{"compound": "low-density a-InGaZnO4 (ρ = 5.24 g/cm³)", "system": "O atom (neighbours Ga at 1.84 Å (which has 3 O), Zn at 1.99 Å (4 O), In at 2.04 Å (4 O); 3.5 Å from the defect) at an O vacancy holding one H (charge 0; as H on metal; the missing O was bonded to 2 In, 1 Ga and 1 Zn; nearest metals Zn at 1.7 Å, Ga at 1.9 Å, In at 2.3 Å, In at 2.6 Å and In at 3.9 Å)", "method": "HSE06 on r²SCAN geometries", "remark": "not checked against measurements; a learned potential made the glass; this form is never the stable one in HSE06", "¹⁷O a_iso [MHz]": -66.4, "¹⁷O hyperfine tensor eigenvalue closest to zero [MHz]": -54.0, "principal ¹⁷O hyperfine coupling constant of intermediate magnitude [MHz]": -54.9, "¹⁷O hyperfine principal value (largest in magnitude) [MHz]": -90.2}
{"compound": "monoclinic zirconia", "space_group": "P2_1/c", "system": "(Sc_Zr + H_i) complex, charge +1, spin 1/2, about C1 symmetry, nucleus: Sc with 7 O at 2.11 to 2.27 Å and 1 H at 2.28 Å, part of the defect, 2.27 Å from the atom with the most spin", "method": "DD-PBE0 on HSE06 geometries", "remark": "transition-metal guests' couplings missed their lab check; a lower, rearranged state exists", "⁴⁵Sc isotropic hfc constant [MHz]": -9.95, "⁴⁵Sc dipolar hyperfine coupling constant T (A∥ = a_iso + 2T) [MHz]": -0.29}
{"compound": "reaction Ru(Me-amd)2* + H* → Ru(Me-amd)* + HMe-amd* on Al/Ru-terminated RuAl(110)", "system": "HMe-amd: N,N'-dimethylacetamidine, Me-amd: N,N'-dimethylacetamidinate", "method": "r²SCAN+rVV10//rev-vdW-DF2", "remark": "the same calculation in rev-vdW-DF2 missed its lab check; the saddle is only one stage's, and another may be higher; the barrier may be far too high, as the path may not begin at the reactant's lowest pose; DFT didn't follow the whole path; the slab's lower magnetic state isn't used", "activation energy relative to the separately adsorbed reactants [eV]": 2.52}
{"compound": "Ge(100)-(2×1), with one SH and one H on each dimer, and every SH on the same side of the row", "system": "band of the S-H stretch of weakly hydrogen-bonded SH bonded to Ge (one mode per cell) at the reacting site before the step S-H* + SiMe3(NMe2) → S-SiMe3* + HNMe2, 1.3 nm² cell", "method": "rev-vdW-DF2", "harmonic frequency ω [cm-1]": 2484}
{"compound": "Ni3Al", "space_group": "Pm-3m", "system": "randomly placed Ni vacancies, 5.8 per 100 lattice sites, or 8% of the Ni sites, begun with parallel moments", "method": "PBEsol", "closest Al···Al contact [Å]": 3.27, "smallest separation between any aluminum atom and its nearest nickel neighbour [Å]": 2.39, "closest Ni···Ni contact [Å]": 2.40}
{"compound": "gas-phase oxidative addition MoCp2 + GeH4 → MoH(GeH3)Cp2", "method": "ωB97M-V//ωB97X-D3(BJ)", "remark": "this method missed its lab check on activation energies; spin-contaminated", "298 K activation enthalpy for the singlet channel measured from the separated-reactant asymptote [kJ mol⁻¹]": 31.6}
{"compound": "bilayer of SnSSe (S-Sn-Se from the bottom) on HfSe2 in AbC BaC stacking", "system": "stacking listed bottom to top, anions in uppercase, layers strained to a common in-plane lattice constant", "method": "rev-vdW-DF2", "remark": "not checked against measurements", "energy of the valence band top measured from the vacuum level above [eV]": -5.525, "conduction band edge with respect to the vacuum level above the slab [eV]": -5.316}
{"compound": "amorphous phase of HfSiO4", "system": "reaction Si-O + H2S → Si-SH + H-O of one molecule with one Si-O bond, d(Si–O) = 1.61 Å, site selected for a low-lying TS and product, Si attacked (4 O neighbours), O leaving (1 Si + 1 Hf, at 137° to the bond)", "method": "rev-vdW-DF2 on r²SCAN+rVV10 geometries", "remark": "not checked against measurements; a learned potential made the glass; other bonds change too; the search is unsure in glasses with a metal", "pre-reactive complex energy relative to the separated reactants (free molecule and empty glass) [eV]": -0.48}